{"compound": "In(EtCp) adsorbed on α-cristobalite SiO2(101) with 4.9 single silanols per nm²", "system": "coverage 0.61 per nm², intact", "method": "r²SCAN+rVV10", "nearest nonbonded approach of adsorbate C to surface H [Å]": 2.09, "largest In-C bond length change, adsorbed minus free molecule [Å]": 0.017}
{"compound": "CO2 adsorbed on H-terminated Si(111), with one H on each top Si atom", "system": "molecularly adsorbed at 0.87 per nm²", "method": "r²SCAN+rVV10", "nearest nonbonded approach of adsorbate C to surface H [Å]": 2.74, "largest C-O bond length change, adsorbed minus free molecule [Å]": 0.001}
{"compound": "Ta(NtBu)(NEt2)3 adsorbed on hydroxylated α-Al2O3(0001), with 15.3 bridging OH per nm²", "system": "coverage 0.73 per nm², intact", "method": "r²SCAN+rVV10", "nearest nonbonded approach of adsorbate C to surface H [Å]": 2.41, "largest Ta-N bond length change, adsorbed minus free molecule [Å]": -0.013}